Simulation summary

Q: What does r²SCAN on r²SCAN+rVV10 geometries give for a C atom (bonded to 2 H, O and C; C-O 1.47 Å, C-C 1.50 Å; one of 3 alike) of intact adsorbed Si(OEt)4 on monoclinic HfO2(-111) fluorinated to 18.3 F atoms/nm² (coverage 0.76 per nm²) (remark: the surface is metastable, as it has a lower form; a bond of the surface opens)?
A: The ground-state partial charge on C from Bader analysis is 0.42 e, the Bader charge of C with the core hole (hole charge included) is -0.59 e, the Bader electrons gained by the adsorbate upon core-hole creation (overestimates the charge transfer) is 0.08 and the range (max − min) of C 1s shifts over like atoms in the initial-state approximation is 0.11 eV.

Task: estimate the r²SCAN on r²SCAN+rVV10 geometries result for a C atom (bonded to H and 2 C; C-C 1.37 to 1.44 Å) of intact adsorbed MgCp2 on dried amorphous SiO2, with strained, exposed Si and 1.4 free OH per nm² (coverage 0.69 per nm²) (remark: one small patch, and a learned potential made the glass; the surface is metastable, as it has a lower form; partly dissociated, with a bond stretched by over 18%; at best metastable, as a reacted form is lower).
Answer: ground-state partial charge on C from Bader analysis -0.03 e, Bader charge of C with the core hole (hole charge included) -1.25 e and Bader electrons gained by the adsorbate upon core-hole creation (overestimates the charge transfer) 0.14